Q: What does r2SCAN give for InMg<sub>4</sub>Ca<sub>4</sub>Sr (space group P4/m)?
A: The heat of formation is -0.18 eV atom⁻¹.

Task: estimate the r2SCAN result for Mo<sub>3</sub>WB<sub>2</sub> (space group Fmm2).
Answer: crystallographic density D<sub>x</sub> 11.22 g cm⁻³, signed distance to the hull of all other phases (positive above) 35 meV per atom, crystal binding energy relative to isolated atoms 6.52 eV atom⁻¹ and N(E<sub>F</sub>) 0.64 per eV per atom